At the DFT-r2SCAN level, HfAsSe (Immm, orthorhombic) shows a Hf 5d partial density of states at the Fermi level per eV per Hf atom of 0.21, an As 4s partial density of states at the Fermi level per eV per As atom of 0.003, an As 4p partial density of states at the Fermi level per eV per As atom of 0.13 and a Se 4p partial density of states at the Fermi level per eV per Se atom of 0.053.

According to r²SCAN+rVV10, La₄SnSbTe₂ (P2/m, monoclinic) has a Te 5s partial density of states at the Fermi level per eV per Te atom of 0.002 and a Te 5p partial density of states at the Fermi level per eV per Te atom of 0.050.

At the r²SCAN+rVV10 level, Ba3Pd2As4 (C2/m) shows a Ba 5d partial density of states at the Fermi level per eV per Ba atom of 0.22, a Pd 4d partial density of states at the Fermi level per eV per Pd atom of 0.32, an As 4s partial density of states at the Fermi level per eV per As atom of 0.017 and an As 4p partial density of states at the Fermi level per eV per As atom of 0.44.

According to DFT-r2SCAN, Sc4SnS2 (Cmcm) has a Sc 3d partial density of states at the Fermi level per eV per Sc atom of 0.89, a Sn 5s partial density of states at the Fermi level per eV per Sn atom of 0.010, a Sn 5p partial density of states at the Fermi level per eV per Sn atom of 0.25 and a S 3p partial density of states at the Fermi level per eV per S atom of 0.044.

According to DFT-r2SCAN, Rh₂Pd₃Pt₂ (P1̄, triclinic) has a Rh 4d partial density of states at the Fermi level per eV per Rh atom of 1.44, a Pd 4d partial density of states at the Fermi level per eV per Pd atom of 0.84 and a Pt 5d partial density of states at the Fermi level per eV per Pt atom of 1.04.

At the r²SCAN+rVV10 level, Sr₄Ni₃Bi₈ (P4̄m2, tetragonal) shows a Sr 4d partial density of states at the Fermi level per eV per Sr atom of 0.48, a Ni 3d partial density of states at the Fermi level per eV per Ni atom of 0.75, a Bi 6s partial density of states at the Fermi level per eV per Bi atom of 0.015 and a Bi 6p partial density of states at the Fermi level per eV per Bi atom of 0.55.

According to DFT-r2SCAN, Ca6RhCu2 (P21/c) has a Ca 3d partial density of states at the Fermi level per eV per Ca atom of 0.43, a Rh 4d partial density of states at the Fermi level per eV per Rh atom of 0.12 and a Cu 3d partial density of states at the Fermi level per eV per Cu atom of 0.034.

At the DFT-r2SCAN level, CaRh₆SiP₃ (P6̄m2, hexagonal) shows a Ca 3d partial density of states at the Fermi level per eV per Ca atom of 0.18, a Rh 4d partial density of states at the Fermi level per eV per Rh atom of 0.57, a Si 3p partial density of states at the Fermi level per eV per Si atom of 0.14 and a P 3p partial density of states at the Fermi level per eV per P atom of 0.27.

At the DFT-r2SCAN level, Sr₂MnRh₃Ge₄ (P4̄m2, tetragonal) shows a Sr 4d partial density of states at the Fermi level per eV per Sr atom of 0.43, a Mn 3d partial density of states at the Fermi level per eV per Mn atom of 0.68, a Rh 4d partial density of states at the Fermi level per eV per Rh atom of 0.79, a Ge 4s partial density of states at the Fermi level per eV per Ge atom of 0.053 and a Ge 4p partial density of states at the Fermi level per eV per Ge atom of 0.52.

At the r²SCAN+U+rVV10 level, TlCu3Br8 (Pm) shows a Tl 6s partial density of states at the Fermi level per eV per Tl atom of 0.11, a Tl 6p partial density of states at the Fermi level per eV per Tl atom of 0.007, a Cu 3d partial density of states at the Fermi level per eV per Cu atom of 0.58 and a Br 4p partial density of states at the Fermi level per eV per Br atom of 0.28.

According to DFT-r2SCAN, SrPdSi (P2₁/c, monoclinic) has a Sr 4d partial density of states at the Fermi level per eV per Sr atom of 0.22, a Pd 4d partial density of states at the Fermi level per eV per Pd atom of 0.13 and a Si 3p partial density of states at the Fermi level per eV per Si atom of 0.32.

According to r²SCAN+U+rVV10, NiCrCl₆ (P3̄1m, trigonal) has a Ni 3d partial density of states at the Fermi level per eV per Ni atom of 0.51, a Cr 3d partial density of states at the Fermi level per eV per Cr atom of 0.44 and a Cl 3p partial density of states at the Fermi level per eV per Cl atom of 0.56.

At the DFT-r2SCAN level, Sr3Zn4Ge4 (Immm) shows a Sr 4d partial density of states at the Fermi level per eV per Sr atom of 0.19, a Zn 3d partial density of states at the Fermi level per eV per Zn atom of 0.006, a Ge 4s partial density of states at the Fermi level per eV per Ge atom of 0.023 and a Ge 4p partial density of states at the Fermi level per eV per Ge atom of 0.22.

At the DFT-r2SCAN level, Sr₂Pd₃As₃ (Immm, orthorhombic) shows a Sr 4d partial density of states at the Fermi level per eV per Sr atom of 0.18, a Pd 4d partial density of states at the Fermi level per eV per Pd atom of 0.27, an As 4s partial density of states at the Fermi level per eV per As atom of 0.024 and an As 4p partial density of states at the Fermi level per eV per As atom of 0.35.

At the DFT-r2SCAN level, ThFe₂SiC (Cmcm, orthorhombic) shows a Th 6d partial density of states at the Fermi level per eV per Th atom of 0.11, a Th 5f partial density of states at the Fermi level per eV per Th atom of 0.053, a Fe 3d partial density of states at the Fermi level per eV per Fe atom of 0.20, a Si 3p partial density of states at the Fermi level per eV per Si atom of 0.039 and a C 2p partial density of states at the Fermi level per eV per C atom of 0.050.

According to DFT-r2SCAN, Mg2Ag5In (Pbam) has an Ag 4d partial density of states at the Fermi level per eV per Ag atom of 0.034, an In 5s partial density of states at the Fermi level per eV per In atom of 0.093 and an In 5p partial density of states at the Fermi level per eV per In atom of 0.49.